Simulation summary

## CaGeN (space group P4/nmm, tetragonal)
HSE06 results
remark: doubtful: it includes the strain energy of another functional's geometry
formation energy: -0.62 eV/atom

## RbKCl$_{2}$F$_{2}$ (space group Cmcm, orthorhombic)
r²SCAN+rVV10 results
formation energy: -2.06 eV/atom

## La$_{2}$GaSn$_{2}$Ge (space group P$\bar{6}$m2, hexagonal)
PET-OMat-S (machine-learned potential) results
formation energy: -0.61 eV/atom

## Cd$_{2}$HgSeTeS (space group C2, monoclinic)
r2SCAN results
formation energy: -0.54 eV/atom

## rhombohedral La$_{2}$MnNiO$_{6}$ (space group R$\bar{3}$, rhombohedral)
rVV10 results
formation energy: -2.71 eV/atom

## Rh$_{3}$Sb (space group P6$_{3}$/mmc, hexagonal)
r2SCAN results
formation energy: -0.22 eV/atom

## Y$_{2}$ZnAl (space group Amm2, orthorhombic)
r²SCAN+SOC results
formation energy: -0.42 eV/atom

## Ir$_{3}$Rh (space group Pm$\bar{3}$m, cubic)
PET-OMat-S (machine-learned potential) results
formation energy: -0.01 eV/atom

## Sn$_{2}$GeSiO$_{8}$ (space group Cmmm, orthorhombic)
WC results
remark: doubtful: it includes the strain energy of another functional's geometry
formation energy: -1.80 eV/atom

## RhInO$_{4}$ (space group P2$_{1}$/c, monoclinic)
rMS-RPBEl results
remark: doubtful: it includes the strain energy of another functional's geometry
formation energy: -0.76 eV/atom

## NaBiOTe (space group P4/nmm, tetragonal)
MACE-MPA-0 (machine-learned potential) results
formation energy: -0.86 eV/atom

## Zn3TeN4 (space group I-42m)
r²SCAN+D3(BJ)+SOC results
formation energy: 0.12 eV/atom

## Ti5Pt3 (space group P4/mmm)
r2SCAN results
formation energy: -0.77 eV/atom

## ZnSnN2 (space group R3m)
PBEsol results
formation energy: 0.05 eV/atom

## Sc$_{3}$GeS$_{2}$ (space group P$\bar{3}$m1, trigonal)
SG4 results
formation energy: -1.57 eV/atom

## YHf$_{2}$B$_{6}$ (space group P6/mmm, hexagonal)
r2SCAN results
formation energy: -0.90 eV/atom